First-principles data

With PBEsol, we obtain for Fe2CoSi (space group Fm-3m, #225) a bulk modulus B of 248 GPa.